Simulation summary

1. rhombohedral In₄Rh₂Ir (space group R3̄m), (101̄1) slab, 3.8 Å film: PBEsol surface energy 1.3 J m⁻²
2. orthorhombic VMoS₃Se (space group Pmm2), neutral S_Se, 24-atom cell, from the pure elements: rVV10 defect formation enthalpy ΔH_f -0.6 eV
3. tetragonal InPd₂Ce₂ (space group P4/mbm), (100) slab, 7.7 Å film: PBEsol density of electronic states g(E) within roughly 0.2 eV on either side of the Fermi level 3.349 states/eV per atom, degree of spin polarisation around E_F 67.39 %, largest local magnetic moment (spin contribution) 0.946 Bohr magnetons
4. tetragonal In₂BaTe₄ (space group P4/nbm): LDA calculated band gap 0.8 eV